Computed values

Compound & Symmetry & Case & Functional & Result \\
\hline
NbCu5 & F-43m & at 6 GPa & DFT-HSE06 & electronic DOS in a window of about ±0.2 eV centered on the Fermi energy 0.358 states/eV per atom \\
ScPdCdZn & F-43m & - & DFT-HSE06 & electronic DOS in a window of about ±0.2 eV centered on the Fermi energy 0.479 states/eV per atom; Fermi velocity averaged over the Fermi surface 6.738 10⁵ m/s; arithmetic mean of the Voigt and Reuss shear moduli 21.28 GPa; modulus of elasticity (Hill average) 59.45 GPa; elastic stiffness constant C11 106.0 GPa; elastic stiffness constant C12 91.37 GPa \\
BaZn2SiSn & I4mm & - & DFT (LDA) & electronic DOS in a window of about ±0.2 eV centered on the Fermi energy 0.227 states/eV per atom \\
LaScSe2 & R-3m & - & DFT-PBEsol & electronic DOS in a window of about ±0.2 eV centered on the Fermi energy 0.574 states/eV per atom; Fermi velocity averaged over the Fermi surface 5.559 10⁵ m/s; unscreened plasma energy averaged over polarisation directions 5.081 eV; Drude plasma frequency for light polarized in the basal plane 4.898 eV; intraband plasma energy for polarisation parallel to the c axis 5.429 eV; ⟨ρλ⟩ (orientational average) 13.24 10⁻¹⁶ Ω m² \\
ordered PtSSe0.5Te0.5 & Pm & +1.5% shear strain between [010] and [100] & rVV10 & electronic DOS in a window of about ±0.2 eV centered on the Fermi energy 0.243 states/eV per atom; elastic strain energy 0.462 meV atom⁻¹; tangential stress 0.462 GPa \\
TaV2N & C2/m & - & DFT-PBEsol & electronic DOS in a window of about ±0.2 eV centered on the Fermi energy 0.584 states/eV per atom; Fermi velocity averaged over the Fermi surface 3.261 10⁵ m/s; arithmetic mean of the Voigt and Reuss shear moduli 117.2 GPa; modulus of elasticity (Hill average) 304.4 GPa; ν (Hill average) 0.299; isotropic aggregate VP 6.339 km s⁻¹ \\
Ti4CuAg & Cmmm & - & r2SCAN+rVV10 & electronic DOS in a window of about ±0.2 eV centered on the Fermi energy 0.469 states/eV per atom \\
Hf2RhAu3 & P4mm & +1% uniaxial strain along [110] & DFT (LDA) & electronic DOS in a window of about ±0.2 eV centered on the Fermi energy 0.446 states/eV per atom; elastic strain energy 1.461 meV atom⁻¹; uniaxial stress σ (positive in tension) 2.791 GPa \\
CaAgCuSi2 & I-4m2 & at 1.5 GPa & AM05 & electronic DOS in a window of about ±0.2 eV centered on the Fermi energy 0.278 states/eV per atom \\
Ti2RhPtZn2 & P-6m2 & - & DFT-HSE06 & electronic DOS in a window of about ±0.2 eV centered on the Fermi energy 0.608 states/eV per atom; arithmetic mean of the Voigt and Reuss shear moduli 43.29 GPa; modulus of elasticity (Hill average) 119.8 GPa; elastic stiffness constant C11 267.2 GPa; elastic stiffness constant C12 171.4 GPa; elastic stiffness constant C13 93.40 GPa \\
HfGeAs & P4/nmm & - & DFT-r2SCAN & electronic DOS in a window of about ±0.2 eV centered on the Fermi energy 0.320 states/eV per atom; unscreened plasma energy averaged over polarisation directions 5.294 eV; Drude plasma frequency for light polarized in the basal plane 6.201 eV; intraband plasma energy for polarisation parallel to the c axis 2.678 eV; ⟨ρλ⟩ (orientational average) 14.83 10⁻¹⁶ Ω m²; basal-plane ρλ 11.05 10⁻¹⁶ Ω m² \\
Li2PdIn & F-43m & - & DFT-r2SCAN & electronic DOS in a window of about ±0.2 eV centered on the Fermi energy 0.358 states/eV per atom; Fermi velocity averaged over the Fermi surface 9.251 10⁵ m/s \\